According to PBEsol (partly with r²SCAN force constants) + T-matrix and Boltzmann transport, a vacancy on N's site in beta-Si3N4 (site: N 2c (3-fold axis), charge state: +1, 1E20 defects/cc, w/o free-carrier scattering) (remark: the same calculation in r2SCAN missed its lab check on dopants that give free carriers; the defect's scattering is probably a little low; this method makes the pure crystal's conductivity far too high; a lower structure may have been missed; this charge state may not be the stable one) has an average phonon-defect scattering rate at 2 THz of 1.0 ns⁻¹, an average phonon-defect scattering rate at 3 THz of 7.6 ns⁻¹, an average phonon-defect scattering rate at 4 THz of 86 ns⁻¹, an average phonon-defect scattering rate at 6 THz of 140 ns⁻¹, an average phonon-defect scattering rate at 8 THz of 110 ns⁻¹ and an average phonon-defect scattering rate at 12 THz of 110 ns⁻¹.